First-principles data

According to PBEsol, the 180° domain wall on (010) in polar orthorhombic (Pca21) ZrO2 (with the tetragonal pattern reversed and the polar layers in register, which is locally Pbca, strained across the polar axis by 0% along a and -3% along b) (remark: not checked against measurements) has an energy barrier for collective wall migration by one step (O remains in its cation tetrahedron) of 483.9 mJ/m² and a change in polarization across the wall, with oxygen staying in its cation tetrahedron of 121.6 μC/cm2.